(100)-oriented AgAl surface [P4/nmm], 7.1 Å thick film / PBEsol / work function 4.11 eV
Ti₂Te₂P [R-3m], 2D slab, 1-layer / rev-vdW-DF2 / work function 5.13 eV
Sn3CuO4, sheet / LDA (remark: doubtful) / work function 4.93 eV
(10-11)-oriented Y₄Ir₂Pd surface [R-3m], 12.3 Å thick film / optB88-vdW / work function 3.14 eV